DFT results

| compound | space group | system | method | remark | result |
|---|---|---|---|---|---|
| 4H-silicon carbide | P6$_3$mc | Ag$_{\mathrm{C}}$ defect, 4H polytype, hexagonal (h) C site, charge +3, no free-carrier scattering, 1e20 defects/cm³, averaged over directions | r2SCAN + T-matrix and Boltzmann transport | this method missed its lab check on dopants that give free carriers | lattice thermal conductivity at 300 K (with only the defect's mass change) 164 W/(m K) |
| carbon (C) | Fd$\bar{3}$m | H$_{\mathrm{C}}$ defect, charge -1, 2 unpaired electrons, H relaxed off the site, no free-carrier scattering, 1e20 defects/cm³ | r2SCAN + T-matrix and Boltzmann transport | this method missed its lab check on dopants that give free carriers; leaves out scattering by the defect's spin or reorientation | lattice thermal conductivity at 300 K (with only the defect's mass change) 1660 W/(m K); lattice thermal conductivity at 300 K (with only the defect's force-constant change) 694 W/(m K) |
| MgO | Fm-3m | Pt on Mg's site, neutral, 2 unpaired electrons | HSE06 (partly with r2SCAN force constants) + T-matrix and Boltzmann transport | the same calculation in r2SCAN missed its lab check; leaves out scattering by the defect's spin or reorientation | lattice thermal conductivity at 300 K (1e17 defects/cm³) 54.8 W/(m K); lattice thermal conductivity at 300 K (1e18 defects/cm³) 54.3 W/(m K); lattice thermal conductivity at 300 K (1e19 defects/cm³) 51.1 W/(m K); lattice thermal conductivity at 300 K (1e20 defects/cm³) 38.1 W/(m K); lattice thermal conductivity at 300 K (1e21 defects/cm³) 15.4 W/(m K) |
| gallium(III) phosphide (GaP) | - | H$_{\mathrm{i}}$ defect, charge +1, no free-carrier scattering, 1e20 defects/cm³ | r2SCAN + T-matrix and Boltzmann transport | this method missed its lab check on dopants that give free carriers; the defect's scattering is probably a little low; rough, as an atom is too loosely held to be harmonic | lattice thermal conductivity at 300 K (free paths limited by boundaries to 20 nm) 6.35 W/(m K); lattice thermal conductivity at 300 K (free paths limited by boundaries to 100 nm) 13.1 W/(m K); lattice thermal conductivity at 300 K (free paths limited by boundaries to 1000 nm) 21.9 W/(m K) |
| wurtzite AlN | P63mc | Pb on Al's site, charge +1, no free-carrier scattering, 1e20 defects/cm³ | r2SCAN + T-matrix and Boltzmann transport | this method missed its lab check on dopants that give free carriers; the defect's scattering is probably a little low | lattice thermal conductivity at 300 K (perpendicular to c) 114 W/(m K); lattice thermal conductivity at 300 K (along c) 120 W/(m K) |
| α-gallium(III) oxide | - | Zr$_{\mathrm{Ga}}$ defect, charge +1, no free-carrier scattering, 1e20 defects/cm³, averaged over directions | r2SCAN + T-matrix and Boltzmann transport | this method missed its lab check on dopants that give free carriers | lattice thermal conductivity at 300 K (with only the defect's mass change) 16.2 W/(m K) |
| aluminum antimonide (AlSb) | - | Zn$_{\mathrm{Al}}$ defect, charge -1, no free-carrier scattering, 1e20 defects/cm³ | r2SCAN + T-matrix and Boltzmann transport | this method missed its lab check on dopants that give free carriers | lattice thermal conductivity at 300 K (with only the defect's mass change) 50.4 W/(m K) |
| indium(III) phosphide (InP) | - | Al$_{\mathrm{i}}$ defect, charge +3, no free-carrier scattering, 1e20 defects/cm³ | PBEsol (partly with r2SCAN force constants) + T-matrix and Boltzmann transport | the same calculation in r2SCAN missed its lab check on dopants that give free carriers; the defect's scattering is probably a little low | lattice thermal conductivity at 300 K (with only the defect's force-constant change, as if it had no mass) 20.3 W/(m K) |
| baddeleyite-type hafnia | - | F$_{\mathrm{O}}$ defect, threefold O site, charge -1, no free-carrier scattering, 1e20 defects/cm³, averaged over directions | PBEsol (partly with r2SCAN force constants) + T-matrix and Boltzmann transport | the same calculation in r2SCAN missed its lab check on dopants that give free carriers; the change in the bonds probably reaches beyond the atoms calculated; the host's anharmonic force constants fit less well than usual; sensitive to a small gap between the defect's levels | lattice thermal conductivity at 300 K (with only the defect's mass change) 13.1 W/(m K) |
| gallium(III) nitride (GaN) | - | Cd$_{\mathrm{Ga}}$ defect, charge -1, no free-carrier scattering, 1e20 defects/cm³, averaged over directions | PBEsol (partly with r2SCAN force constants) + T-matrix and Boltzmann transport | the same calculation in r2SCAN missed its lab check on dopants that give free carriers | lattice thermal conductivity at 300 K (with only the defect's mass change) 166 W/(m K) |
| indium gallium zinc oxide (ZnInGaO$_4$) | R3m | B$_{\mathrm{Ga}}$ defect, ordered model, neutral, 1e20 defects/cm³ | r2SCAN + T-matrix and Boltzmann transport | this method missed its lab check; the real, disordered material conducts heat much less well | lattice thermal conductivity at 300 K (perpendicular to c) 22.0 W/(m K); lattice thermal conductivity at 300 K (along c) 17.8 W/(m K) |
| silicon (Si) | - | Ar$_{\mathrm{i}}$ defect, neutral, 1e20 defects/cm³ | PBEsol (partly with r2SCAN force constants) + T-matrix and Boltzmann transport | the same calculation in r2SCAN missed its lab check | lattice thermal conductivity at 300 K (free paths limited by boundaries to 20 nm) 10.7 W/(m K); lattice thermal conductivity at 300 K (free paths limited by boundaries to 100 nm) 19.5 W/(m K); lattice thermal conductivity at 300 K (free paths limited by boundaries to 1000 nm) 34.1 W/(m K) |
| c-boron nitride | - | As$_{\mathrm{B}}$ defect, charge +2, no free-carrier scattering, 1e20 defects/cm³ | HSE06 (partly with r2SCAN force constants) + T-matrix and Boltzmann transport | the same calculation in r2SCAN missed its lab check on dopants that give free carriers; from a small supercell, whose images affect the defect strongly | lattice thermal conductivity at 300 K (with only the defect's mass change) 376 W/(m K) |
| zinc-blende boron phosphide | F$\bar{4}$3m | N$_{\mathrm{P}}$ defect, neutral | HSE06 (partly with r2SCAN force constants) + T-matrix and Boltzmann transport | the same calculation in r2SCAN missed its lab check | lattice thermal conductivity at 300 K (1e17 defects/cm³) 535 W/(m K); lattice thermal conductivity at 300 K (1e18 defects/cm³) 533 W/(m K); lattice thermal conductivity at 300 K (1e19 defects/cm³) 512 W/(m K); lattice thermal conductivity at 300 K (1e20 defects/cm³) 398 W/(m K); lattice thermal conductivity at 300 K (1e21 defects/cm³) 200 W/(m K) |
| indium(III) arsenide (InAs) | - | C$_{\mathrm{As}}$ defect, charge -1, no free-carrier scattering, 1e20 defects/cm³ | r2SCAN + T-matrix and Boltzmann transport | this method missed its lab check on dopants that give free carriers; the defect's scattering is probably a little low; the host's gap nearly or wholly closes in this functional | lattice thermal conductivity at 300 K (free paths limited by boundaries to 20 nm) 2.81 W/(m K); lattice thermal conductivity at 300 K (free paths limited by boundaries to 100 nm) 5.86 W/(m K); lattice thermal conductivity at 300 K (free paths limited by boundaries to 1000 nm) 11.8 W/(m K) |
| zinc-blende aluminium phosphide | F$\bar{4}$3m | As$_{\mathrm{Al}}$ defect, neutral, 1e20 defects/cm³ | r2SCAN + T-matrix and Boltzmann transport | this method missed its lab check | lattice thermal conductivity at 300 K (with only the defect's mass change) 61.0 W/(m K); lattice thermal conductivity at 300 K (with only the defect's force-constant change) 44.7 W/(m K) |